DFT results

At the MACE-MPA-0 (machine-learned potential) level, a neutral Sc vacancy in ScTaAl4 in F-43m (24-atom cell, from the pure elements) shows an E_form of 3.01 eV.
According to HSE06 hybrid DFT, the (100) orthorhombic Ni5Sn surface in Cmmm, No. 65 (thickness t = 3.7 Å) has a DOS near EF (about ±0.2 eV) of 0.262 states/eV per atom, a near-EF spin polarization of 32.04 % and a max. atomic spin moment ms of 1.001 μ_B.
At the DFT (PBEsol) level, europium-site yttrium in melilite-type Eu2MgO7Si2 (1-in-8 replacement) shows a substitution energy of 1.00 eV.
At the MVS level, the (100) surface of MoSi2-type Au2Al in I4/mmm (8.3 Å film) shows a DOS near EF (about ±0.2 eV) of 0.287 states/eV per atom.
At the HISS level, the (100) monoclinic Co2Fe8Si surface in C2/m, No. 12 (thickness t = 6.9 Å) shows a DOS near EF (about ±0.2 eV) of 0.237 states/eV per atom, a near-EF spin polarization of -37.61 % and a max. atomic spin moment ms of 3.265 μ_B.
According to r²SCAN+D3(BJ)+SOC, HfZr2C3 in I4/mmm has an enthalpy of formation of -1.11 eV atom⁻¹.
At the HSE12+SOC level, tetragonal AlBaSnZn2 in I4mm, No. 107 shows a DOS near EF (about ±0.2 eV) of 0.278 states/eV per atom.
At the r2SCAN meta-GGA level, the (100) Rh2O3(II)-type Ga2O3 surface (thickness t = 11.0 Å) shows a specific surface energy of 1.36 J m⁻².
According to r2SCAN meta-GGA, hexagonal GaTiZn in P63/mmc, No. 194 has a unit-cell parameter a of 4.205 angstrom and a c-axis lattice parameter of 5.905 angstrom.
According to PET-MAD-S 1.6 (machine-learned potential), a neutral tin vacancy in hexagonal PdSnZr in P63/mmc, No. 194 (36-atom supercell, referenced to the pure elements) has an E_form of 2.29 eV.
According to HSE03, the (110) tetragonal FePt4Zn surface in P4/mmm, No. 123 (thickness t = 5.8 Å) has a DOS near EF (about ±0.2 eV) of 0.467 states/eV per atom, a near-EF spin polarization of -20.58 % and a max. atomic spin moment ms of 3.760 μ_B.
At the r²SCAN+rVV10 level, monoclinic MoSe4Sn in Cm, No. 8 shows an enthalpy of formation of -0.31 eV atom⁻¹.
At the r2SCAN meta-GGA level, tetragonal GaMg4Sn in P4/mmm, No. 123 shows a unit-cell parameter a of 4.642 angstrom, a c-axis lattice parameter of 6.671 angstrom, a ρ of 3.301 g/cm³, a mean nearest-neighbour distance of 2.823 angstrom and an avg. distance from Sn to its 8 NNs of 2.912 angstrom.
At the HSE06+D3 level, PdSnS4 in P2/m shows a theoretical Eg^dir of 1.612 eV.
According to r²SCAN+rVV10, a neutral copper interstitial defect in monoclinic Ge7Se7SnTe in Pm, No. 6 (32-atom supercell, referenced to the pure elements) has an E_form of 1.08 eV.
At the r2SCAN meta-GGA level, orthorhombic Ca3Ir2Zn3 in Cmcm, No. 63 shows a DOS near EF (about ±0.4 eV) of 0.368 states/eV per atom.
According to MACE-MPA-0 (machine-learned potential), tetragonal Ag3AuMg2Y2 in I4mm, No. 107 has a volume per atom of 21.3 Å³/atom.
According to LAK, the (101) surface of Rb2PdI6 in I4/m (6.3 Å film) (remark: doubtful: it includes the strain energy of another functional's geometry) has a specific surface energy of 0.10 J m⁻².
At the r2SCAN meta-GGA level, a neutral indium vacancy (site 4 of 6) in monoclinic In3NP2 in Cm, No. 8 (calculated in a cell of 36 atoms) shows a maximum atomic displacement in the host lattice of 2.406 angstrom.
According to r2SCAN meta-GGA, the neutral zirconium self-interstitial in tetragonal GaSiZr4 in I422, No. 97 (24-atom supercell, referenced to the pure elements) has an E_form of 5.02 eV.
According to N12, the (010) orthorhombic Ge3Ni2Zr2 surface in Cmcm, No. 63 (thickness t = 8.5 Å) has a DOS near EF (about ±0.2 eV) of 0.733 states/eV per atom.
At the r2SCAN meta-GGA level, La3Fe2Sb3O14 in R-3m shows a volume per atom of 13.2 Å³/atom.
At the DFT (PBEsol) level, a neutral argon interstitial defect in cubic OSc3Zn in Pm-3m, No. 221 (40-atom supercell, referenced to the pure elements) shows an E_form of 5.94 eV.
At the BEEF-vdW level, rhombohedral IrRu4 in R-3m, No. 166 shows a DOS near EF (about ±0.4 eV) of 1.032 states/eV per atom.
According to r2SCAN meta-GGA, a neutral indium vacancy in rhombohedral Al3As5In3P in R3, No. 146 (calculated in a cell of 24 atoms) has a max. atomic spin moment ms of 0.412 μ_B.
According to DFT (PBEsol), the (001) cubic GaS8V4 surface in F-43m, No. 216 (thickness t = 14.3 Å) has a work function φ of 5.17 eV.
At the DFT (PBEsol) level, the (010) orthorhombic Ag3Al2Au8 surface in Cmmm, No. 65 (thickness t = 14.9 Å) shows a work function φ of 4.33 eV.
At the r²SCAN+D3(BJ)-ATM+SOC level, monoclinic AgAs3Ge2 in Cc, No. 9 (remark: doubtful: it includes the strain energy of another functional's geometry) shows an enthalpy of formation of 0.03 eV atom⁻¹.
At the N12 level, hexagonal Cu2Nb in P6/mmm, No. 191 shows a DOS near EF (about ±0.2 eV) of 0.315 states/eV per atom and an average Fermi velocity of 5.262 10⁵ m/s.
According to optB88-vdW, the (010) monoclinic GeNSr2Zn surface in P21/m, No. 11 (thickness t = 5.6 Å) has a DOS near EF (about ±0.2 eV) of 0.318 states/eV per atom.
At the r2SCAN meta-GGA level, tetragonal CuSn4 in P4/nbm, No. 125 shows a volume per atom of 24.2 Å³/atom.
At the r2SCAN meta-GGA level, yttrium-site calcium in monoclinic OSe2VY in C2/m, No. 12 (1-in-6 replacement) shows a substitution energy of 1.32 eV.